{"compound": "a-InGaZnO4 (low density, 5.24 g/cc)", "system": "O atom (bonded to 2 In and 1 Ga at 1.95 to 2.16 Å), pristine structure from quench run 7", "method": "r²SCAN with semicore states", "remark": "such values missed their lab check; a learned potential made the glass", "quadrupole coupling C_Q of ¹⁷O [MHz]": 4.95}
{"compound": "3C-SiC (F-43m) containing 1.8×10²¹ cm⁻³ of substitutional Al_Si (3.7% of the Si sublattice)", "system": "neutral dopants in a periodic supercell, undoped r2SCAN lattice parameters, without SOC", "method": "TASK on r²SCAN geometries", "remark": "not checked against measurements", "Fermi level below the valence band edge (undoped host with as many holes in rigid bands) [eV]": 0.187, "density of states at the Fermi level (undoped host with as many holes in rigid bands) [per eV per cm³]": 1.3e+22}
{"compound": "Al", "space_group": "Fm-3m, #225", "system": "Y on Al's site at the coherent twin boundary on (111)", "method": "RPBE on rescaled r²SCAN geometries (VASP)", "remark": "not checked against measurements; the reference site may not be converged", "segregation energy (on the site nearest the fault plane, negative if bound) [eV]": -0.070, "segregation energy (on the lowest site near the fault, negative if bound) [eV]": -0.093}
{"compound": "acidic hydrolysis of Si(OSiH3)2(NH2)-NHSiH3 (a SiON cluster model) at the Si-N bond by H3O⁺ in aqueous solution", "system": "3 additional explicit H₂O, etchant at 1 mol L⁻¹, associative reaction path", "method": "PBE0-D3(BJ)/SMD//B3LYP-D4", "remark": "this method missed its lab check", "Gibbs energy of the reactant complex relative to the separated reactants (25 °C) [kJ/mol]": -4.2, "Gibbs energy of the first transition state relative to the separated reactants (Si-O forms, 25 °C) [kJ/mol]": 28.6, "Gibbs energy of the first intermediate relative to the separated reactants (adduct, 25 °C) [kJ/mol]": 2.1, "Gibbs energy of the second intermediate relative to the separated reactants (adduct, 25 °C) [kJ/mol]": 12.0, "Gibbs energy of the third transition state relative to the separated reactants (H transfer, 25 °C) [kJ/mol]": 12.2, "Gibbs energy of the third intermediate relative to the separated reactants (adduct, 25 °C) [kJ/mol]": -25.0}